C8H9I3O2Te (P-1)
functional: r²SCAN+rVV10
formation energy: -0.16 eV per atom

K2ZrW3O12 (R-3m)
functional: DFT-r2SCAN
density-of-states mass of conduction electrons: 6.4 m₀
effective density of states at the conduction band edge at 300 K: 4e+20 per cm³
energy offset of the second conduction band from the first: 0.00 eV
effective mass of a hole (m*_h): 2.8 m₀
m_dh*: 10 m₀
effective density of states for holes at T = 300 K: 8.5e+20 per cm³

triclinic TlC4O2F2 (P-1)
functional: DFT-r2SCAN
band gap pressure coefficient: -230 meV/GPa
theoretical change in band gap per unit volumetric strain: 3.34 eV
theoretical volume deformation potential of the minimum direct band gap: 3.29 eV
bulk modulus: 14.5 GPa

tetragonal Ni2TbSi2 (I4/mmm)
functional: DFT-r2SCAN
width of the hyperbolic region: 0.00 eV
absorptive part ε_2 of the interband dielectric function averaged from 800 to 2500 nm: 27

Ni2RhZn (I4/mmm)
functional: DFT-r2SCAN
theoretical VBM–CBM gap: 0.00 eV

cubic PaTl2SbO6 (Fm-3m)
functional: DFT-r2SCAN
non-SOC r2SCAN band gap: 2.03 eV

tetragonal Al8Cu4Ba (I4/mmm)
functional: DFT-r2SCAN
volume: 16.0 Å^3/atom

monoclinic Pd8Fe2Mg (C2/m)
functional: DFT-r2SCAN
Fe 3d partial density of states at the Fermi level per eV per Fe atom: 0.93
Pd 4d partial density of states at the Fermi level per eV per Pd atom: 0.31

In4Sb3P (Pmm2)
functional: r²SCAN+rVV10
average net Bader charge per In atom: 0.64 e
average net Bader charge per Sb atom: -0.54 e
average net Bader charge per P atom: -0.92 e

triclinic C6H2N2S2 (P-1)
functional: r²SCAN+rVV10
minimum carbon–hydrogen bond distance d_min: 1.08 Å
minimum carbon–nitrogen bond distance d_min: 1.16 Å
distance between nearest carbon atoms: 1.34 Å
minimum carbon–sulfur bond distance d_min: 1.71 Å

RbKAgAs (P21/m)
functional: r²SCAN+rVV10
4p orbital population per Rb atom (occupied states): 6.0
Rb 4p-band center vs. VBM (occupied states): -11.92 eV
3p orbital population per K atom (occupied states): 6.0
K 3p-band center vs. VBM (occupied states): -14.56 eV
4d orbital population per Ag atom (occupied states): 9.8
Ag 4d-band center vs. VBM (occupied states): -3.95 eV

tetragonal Cu2ScYAs4 (P4mm)
functional: DFT-r2SCAN
intensity reflection coefficient at 450 nm: 45 %
intensity reflection coefficient at 550 nm: 47 %
intensity reflection coefficient at 633 nm: 50 %
intensity reflection coefficient at 650 nm: 51 %

Ra4NpN5 (I4)
functional: DFT-r2SCAN
ab-plane hole mass: 0.84 m₀
m_h* (∥ c): 2.0 m₀

orthorhombic ZnMg14Sb (Amm2)
functional: DFT-r2SCAN
plasma frequency ω_p: 4.55 eV
root mean square (RMS) electron velocity on the Fermi surface: 7.13 ×10⁵ m/s
ρλ: 17.9 ×10⁻¹⁶ Ω m²
lowest free-carrier plasma energy: 4.24 eV
ħω_p (max): 4.84 eV
product of resistivity and electron mean free path along the most favourable axis: 15.9 ×10⁻¹⁶ Ω m²

Ni2ZnIn (Fm-3m)
functional: DFT-r2SCAN
unscreened intraband plasma energy: 6.90 eV
energy of the lowest-lying plasmon: 13.04 eV
plasmonic quality factor −ε_1/ε_2 at 633 nm: 0.49
total solar absorptance of an opaque surface: 39 %
visible light transmission (VLT) through a 10 nm film: 48 %
absorptive part ε_2 of the interband dielectric function averaged from 800 to 2500 nm: 7.5

KYVBr6 (P-31c)
functional: r²SCAN+U+rVV10
EFG V_zz (K): -0.51 ×10²¹ V/m²
quadrupole asymmetry parameter for potassium: 0.00
K quadrupolar coupling constant C_Q (absolute value): 0.738 MHz
highest nuclear quadrupole resonance frequency of potassium: 0.369 MHz
EFG V_zz (Y): 0.77 ×10²¹ V/m²
quadrupole asymmetry parameter for yttrium: 0.00